- Cu (Fm-3m), ordered alloy with Mo on 1 of 16 Cu sites, neutral Cu15Mo cell of symmetry Im-3m: PBEsol average lattice parameter a referred to the host unit cell 3.599 Å